## Co1 Ge1 Ni1 Si1 (Pmm2, #25)
MS2 results
remark: doubtful: it includes the strain energy of another functional's geometry
ΔH_f: -0.23 eV/atom

## TiNiCuGa (P4mm)
MACE-MPA-0 (machine-learned potential) results
ΔH_f: -0.27 eV/atom

## TiPtS2Se2 (P2/m)
PBE+D3(BJ) results
ΔH_f: -0.75 eV/atom

## Ca1 Hf2 O6 Sr1 (P4/mmm, #123)
r2SCAN results
ΔH_f: -3.55 eV/atom